Simulation summary

Task: estimate the DFT-PBEsol result for CaHfTiPt2 in I-4m2.
Answer: bulk modulus 122 GPa

Task: estimate the MACE-MPA-0 (machine-learned potential) result for NiRh4Al5 in P4/m (remark: doubtful: the cell is unstable against strain in DFT).
Answer: bulk modulus 194 GPa